At the DFT (PBE) level, TiZrC₂ in P4/mmm shows an electronic DOS in a window of about ±0.2 eV centered on the Fermi energy of 0.157 states/eV per atom, a ⟨vF⟩ of 5.013 10⁵ m/s, an unscreened plasma energy averaged over polarisation directions of 3.271 eV, an intraband plasma frequency ωp (E ∥ ab) of 3.242 eV, an unscreened plasma frequency along c of 3.328 eV and a direction-averaged resistivity scaling figure of merit (ρ0λ) of 27.14 10⁻¹⁶ Ω m².

At the rVV10 level, fluorite-type platinum dialuminide (under biaxial strain of +1% in the (001) plane) shows an electronic DOS in a window of about ±0.2 eV centered on the Fermi energy of 0.397 states/eV per atom and a ⟨vF⟩ of 9.820 10⁵ m/s.

According to r2SCAN meta-GGA, RbLiCu2Br6 in I-4m2 (at 1.5 GPa) has an electronic DOS in a window of about ±0.2 eV centered on the Fermi energy of 0.203 states/eV per atom.

At the MS2 level, CoIrRuTa in Pmmm (-1.6% [100] uniaxial strain) shows an electronic DOS in a window of about ±0.2 eV centered on the Fermi energy of 0.744 states/eV per atom and a ⟨vF⟩ of 3.982 10⁵ m/s.

According to DFT (PBE), Ni₅B in I4/mmm (constrained to the Pd₅B lattice) has an electronic DOS in a window of about ±0.2 eV centered on the Fermi energy of 1.478 states/eV per atom, an electron spin polarization in an energy window around EF of -62.26 % and a max. atomic spin moment ms of 0.715 μB.

According to DFT (PBE), NiPtV in C2/c (under biaxial strain of -1.2% in the (001) plane) has an electronic DOS in a window of about ±0.2 eV centered on the Fermi energy of 0.767 states/eV per atom.

According to DFT-LDA, 1T-VTe2 in P-3m1 has an electronic DOS in a window of about ±0.2 eV centered on the Fermi energy of 0.860 states/eV per atom, a ⟨vF⟩ of 3.010 10⁵ m/s, a max. atomic spin moment ms of 0.006 μB and an electron spin polarization in an energy window around EF of 1.33 %.

According to DFT (PBE), ScGe₂TaS₆ in Fm-3m has an electronic DOS in a window of about ±0.2 eV centered on the Fermi energy of 0.332 states/eV per atom.

At the DFT (PBE) level, L12 Pt₃Sc in Pm-3m (constrained to the TiPt₃ lattice) shows an electronic DOS in a window of about ±0.2 eV centered on the Fermi energy of 0.668 states/eV per atom and a ⟨vF⟩ of 3.945 10⁵ m/s.

According to DFT (PBEsol), NiPtRu₂Si₄ in Pm has an electronic DOS in a window of about ±0.2 eV centered on the Fermi energy of 0.212 states/eV per atom.

According to WC, L10 ZnNi (ε_biax = +3% in the (001) plane, all other strains zero) has an electronic DOS in a window of about ±0.2 eV centered on the Fermi energy of 0.342 states/eV per atom and a ⟨vF⟩ of 6.709 10⁵ m/s.

According to AM05, Ge3Si2C in P3m1 (-1.5% biaxial strain in the (0001) plane, other dimensions held) has an electronic DOS in a window of about ±0.2 eV centered on the Fermi energy of 0.112 states/eV per atom, a strain energy per atom of 5.763 meV/atom and an avg. in-plane stress (+ = tension) of -3.287 GPa.